formula & symmetry & system & functional & density of states within about 0.4 eV of the Fermi level [states/eV per atom] & spin polarisation near the Fermi level [%] & net spin moment of the cell [μB] & largest spin moment on one atom [μB] \\
\hline
Mn4 N3 Zn1 & P6$_3$/mmc & Cd-on-Zn substitution, doped with 25% cadmium & r2SCAN+rVV10 & 0.482 & 10.52 & 56.92 & 3.533 \\